HSE06 predicts that tetragonal CoNiCu₂ in I4̄m2, tetragonal (remark: doubtful: the cells may be in different spin or electronic states, so their differences needn't come from the stated change) has an average DOS within approximately ±0.2 eV of the Fermi level of 0.311 states/eV per atom and a spin polarization ratio near the Fermi energy of -26.73 %. LDA gives monoclinic YLuF₂Cl₄ in C2, monoclinic (remark: doubtful: it includes the strain energy of another functional's geometry) a formation energy of -3.11 eV/atom. r2SCAN gives rhombohedral SrCaNCl in R3m, rhombohedral a computed band-gap energy of 2.42 eV. PBEsol gives hexagonal RbTaSe₂ in P6̄m2, hexagonal a bulk modulus B_0 of 66 GPa. HSE06+D3(BJ) predicts that Sn4TiS4Se6 in P3m1 (+2.25% biaxial strain in the (0001) plane) has a computed band-gap energy of 0.86 eV. PET-OMat-S (machine-learned potential) gives hexagonal LaPtTe in P6̄m2, hexagonal a bulk modulus B_0 of 83 GPa. PBEsol gives trigonal Zn₂Al in P3̄m1, trigonal a cell volume per atom of 14.9 Å³/atom. SevenNet-l3i5 (machine-learned potential) predicts that hexagonal RbCuSe in P6̄m2, hexagonal has a lowest q = 0 optical phonon frequency ν_opt (minus sign if imaginary) of 65.06 cm^-1.